Calculated properties

* orthorhombic Sc2Ir5Sb (No. 55): r²SCAN mean net atomic charge of Sc from Bader analysis 1.64 e, mean net atomic charge of Ir from Bader analysis -0.75 e, mean net atomic charge of Sb from Bader analysis 0.48 e
* NbFe4Zn (F-43m): r²SCAN mean net atomic charge of Nb from Bader analysis 1.01 e, mean net atomic charge of Fe from Bader analysis -0.27 e, mean net atomic charge of Zn from Bader analysis 0.06 e